DFT results

Si2N2O (Cmc21), B on Si's site next to interstitial H, charge +1, spin 1/2, about C1 symmetry, nucleus: N with 1 B at 1.64 Å and 2 Si at 1.80 to 1.82 Å, with the most spin
functional: PBEsol on HSE06 geometries
¹⁴N isotropic hyperfine coupling constant: 12.9 MHz
¹⁴N dipolar HFCC A$_{dip}$ (A∥ = A$_{iso}$ + 2A_dip): 22.2 MHz
¹⁴N quadrupole coupling constant e²qQ/h: 1.15 MHz
net unpaired spin inside the atomic Voronoi polyhedron: 0.469 electrons

wurtzite GaN (P63mc), B on Ga's site next to a vacancy of Ga, charge 0, spin 3/2, about C1 symmetry, nucleus: N with 3 Ga at 1.92 to 1.94 Å, 3.91 Å from the atom with the most spin
functional: r²SCAN on HSE06 geometries
remark: in a test radical the isotropic part was over 25% off the all-electron value
¹⁴N isotropic hyperfine coupling constant: 19.0 MHz
¹⁴N dipolar HFCC A$_{dip}$ (A∥ = A$_{iso}$ + 2A_dip): 11.7 MHz

β-Si$_{3}$N$_{4}$, As$_{N}$, charge +1, spin 1/2, on the N site with 3 Si at a mean 1.73 Å, about C3h symmetry, nucleus: N with 3 Si at 1.73 Å, 5.77 Å from the atom with the most spin, mean of 2 alike
functional: r²SCAN on HSE06 geometries
remark: this charge is never the stable one; in a test radical the isotropic part was over 25% off the all-electron value
¹⁴N isotropic hyperfine coupling constant: 0.79 MHz
¹⁴N dipolar HFCC A$_{dip}$ (A∥ = A$_{iso}$ + 2A_dip): 0.39 MHz

wurtzite AlN (P63mc), Al on N's site, charge 0, spin 1, about C3v symmetry, nucleus: N with 4 Al at 1.86 to 1.92 Å, 3.4 Å from the atom with the most spin, mean of 3 alike
functional: DD-PBE0 on HSE06 geometries
¹⁴N isotropic hyperfine coupling constant: 1.88 MHz
¹⁴N dipolar HFCC A$_{dip}$ (A∥ = A$_{iso}$ + 2A_dip): 0.55 MHz
¹⁴N quadrupole coupling constant e²qQ/h: -0.51 MHz
net unpaired spin inside the atomic Voronoi polyhedron: 0.019 electrons